Simulation summary

Calculations on a Nb-on-Mg substitution (NbMg) in B1 magnesia (q = 0, S = 3/2, near-Oh symmetry) with r2SCAN on HSE06 geometries yield a net spin magnetization summed over all Mg sites of 0.14 electrons, a net spin magnetization summed over all Nb sites of 2.18 electrons and a net spin magnetization summed over all O sites of 0.67 electrons.